Task: estimate the SevenNet-l3i5 (machine-learned potential) result for a Cu dopant on a Pd site (site 2 of 3) in tetragonal barium palladium zinc arsenide (Ba2Pd4ZnAs3) (P-4m2) (1 of 16 replaced).
Answer: ΔE_sub 0.68 eV